PBE+D3(BJ) predicts that tetragonal CaSrH4 (P4/mmm, No. 123) (superlattice, 1/1 stacking) has a volume per atom of 14.5 A^3/atom. PBE+D3(BJ) predicts that a 2D sheet of InSe (2L, θ = 180°, Se-over-hollow registry) has a cell parameter a of 4.034 Å, a mean nearest-neighbour distance of 2.663 Å, a z_max − z_min of the atomic positions of 13.64 Å and an interlayer separation d (center to center) of 8.258 Å. DFT (PBE) predicts that orthorhombic Zr2SrBaO6 (Pmma, No. 51) (superlattice, 2/2 stacking) has an average bond length from Sr to its 12 closest atoms of 2.952 Å. DFT (PBEsol) predicts that a 2D sheet of VS2 (bilayer, one layer rotated by 180°, S directly above S) has a magnetic moment per atom of 0.19 μB/atom.